DFT results

Crystal & Space group & Case & Method & Remark & Result & lab value \\
\hline
Sr2Cu2CdO2Se2 & I4/mmm & - & HSE06 hybrid DFT & - & calculated smallest direct gap 2.058 eV & - \\
ScCu4Sn & F-43m & - & DFT (PBEsol) & - & heat of formation -0.24 eV per atom & - \\
HgIn4Bi4Te & R3m & - & DFT-LDA & doubtful: it includes the strain energy of another functional's geometry & heat of formation 0.02 eV per atom & - \\
Li2GeSe3 & Imm2 & - & r2SCAN meta-GGA & - & calculated E_g 0.93 eV & - \\
YTaN2O & Pmc2_1 & - & DFT (PBEsol) & without LO-TO splitting & highest Γ-point phonon frequency 880 1/cm & - \\
D019 Fe3Ga & - & magnetic ordering: UUD & HSE06 hybrid DFT & - & electronic density of states near the Fermi level (within about 0.2 eV) 0.398 states/eV per atom; spin polarisation near the Fermi level -11.22 %; largest atomic spin magnetic moment 2.819 Bohr magnetons & Fe3Ga (Fm-3m): ordered moment 2.18 μB (for Fe, 298 K, site D) \\
SrNiCoSn2 & P4/nmm & biaxially strained by +0.5% in the (001) plane & r2SCAN meta-GGA & - & electronic density of states near the Fermi level (within about 0.2 eV) 0.836 states/eV per atom; strain energy per atom 0.158 meV per atom; mean in-plane stress σ_∥ (positive = tensile) 0.431 GPa & - \\
CdI2 & - & isolated sheet & r2SCAN meta-GGA & - & IP 6.70 eV & - \\
CoAuSn & I4/mmm & at 3 GPa & PET-MAD-S 1.6 (machine-learned potential) & - & atomic volume 16.7 Å^3/atom & - \\
Sr6AsP2At3 & C2/m & uniaxial [100] strain of +2% & r2SCAN meta-GGA & - & a-axis length 8.106 Å; unit-cell edge length b 13.71 Å; lattice constant c 16.18 Å; D_calc 4.845 g/cc; average nearest-neighbor distance ⟨d_NN⟩ 3.194 Å; shortest P–X distance (X in the first shell) 3.038 Å & - \\
Au2Pb & Fm-3m & - & BLYP & - & electronic density of states near the Fermi level (within about 0.2 eV) 0.432 states/eV per atom; Fermi velocity averaged over the Fermi surface 7.349 10⁵ m/s & - \\
FeSi2 & Fm-3m & - & PET-OMat-S (machine-learned potential) & - & heat of formation -0.25 eV per atom & FeSi2 (Cmce): formation enthalpy -81.2 kJ/mol, or -0.281 eV/atom (298 K) \\